{"formula": "ordered Ge0.25Si0.75", "sg": "R3m", "xc": "PET-MAD-S 1.6 (machine-learned potential)", "E_form [eV atom⁻¹]": 0.00}
{"formula": "ordered Si2.5Ge1.5C", "sg": "Cm", "case": "boron on the silicon site (site 2 of 5), 1-in-15 replacement", "xc": "PBE", "energy of substitution [eV]": 1.15}
{"formula": "epsilon-TiH2", "sg": "I4/mmm", "case": "(101) surface, 7.6 Å film", "xc": "LDA", "WF [eV]": 4.45}
{"formula": "CoCuAl2", "sg": "Pmc2_1", "case": "(010) face, 15.3 Å slab", "xc": "PBE", "average DOS within approximately ±0.2 eV of the Fermi level [states/eV per atom]": 0.499}
{"formula": "In2TeS2", "sg": "Imm2", "xc": "PET-OMAD-S (machine-learned potential)", "incompressibility [GPa]": 24}
{"formula": "NiCu2Al3", "sg": "P-3m1", "case": "(10-10) face, 10.7 Å slab", "xc": "optB86b-vdW", "calculated bandgap [eV]": 0.00}
{"formula": "NiCu", "sg": "P4/nmm", "case": "(001) face, 21.1 Å slab", "xc": "PBEsol", "density of states at the Fermi level [states/eV per atom]": 1.302, "spin polarization near the Fermi level [%]": -66.54, "maximum spin magnetic moment on a single atom [μ_B]": 0.434}
{"formula": "ordered Hf0.5Zr0.5SSe", "sg": "P3m1", "xc": "PBE+D3(BJ)", "a-axis length [Å]": 3.676, "unit-cell edge length c [Å]": 11.81}